First-principles data

hexagonal gadolinium indate, Na$_{i}$; r2SCAN meta-GGA (remark: may include the filling of a band); binding energy of a single interstitial Na atom -1.39 eV; voltage for inserting one sodium atom -1.39 V